With r²SCAN+rVV10, we obtain for the reaction Hf(NEtMe)4 → C12H31HfN4* + H* (by C-H scission, on the surface's metal atoms; Hf(NEtMe)4 = tetrakis(ethylmethylamido)hafnium) on 0.25 ML O(hcp)/Ru(0001) in the (2×2) phase (1.01 nm² cell) (remark: not checked against measurements) an energy change from isolated reactants to adsorbed products, surface annealed of -2.95 eV.
Calculations on the elementary step SiHOC(CH3)(CHC(CH3)(O))* → SiOC(CH3)(CHC(CH3)(O))* + H* over the Mo(111) slab with optB88-vdW//rev-vdW-DF2 (remark: not checked against measurements) yield a reaction energy for separately adsorbed reactants and products of -0.24 eV.